crystal	case	functional	remark	result
amorphous InGaZnO4	O atom (bonded to 2 In and 1 Ga; 2.53 Å from the defect) at an O vacancy (charge +2; the missing O was bonded to 1 Ga and 2 Zn; nearest metals Zn at 2.0 Å, Zn at 2.0 Å, Ga at 2.6 Å, Ga at 2.9 Å and In at 3.7 Å)	LAK on r2SCAN geometries	such values missed their lab check; a learned potential made the glass; includes a lasting rearrangement of the glass	¹⁷O C_Q 4.15 MHz
amorphous SiO2 surface with an OH density of 4.1 nm⁻²	reaction O-[C4H12NSi]* + WCl5 → O-WCl4* + [C4H12NSi]Cl at a full inhibitor layer of bis(dimethylamino)dimethylsilane (bound by SiMe2(NMe2)2 + H* → SiC4H12N* + C2H7N; 2.1 per nm²), less one molecule per cell,, 1.45 nm² surface unit cell	r2SCAN+rVV10	not checked against measurements; one patch of a glass that a learned potential made; the reference layer relaxed to a lower form; the slab has a lower form	transition-state level, with the zero of energy at the separated reactants 1.29 eV; energy barrier with respect to the adsorbed state 2.23 eV; reaction energy to the adsorbed products, relative to the separated reactants -0.39 eV; ΔEr for non-interacting reactants going to non-interacting products 0.49 eV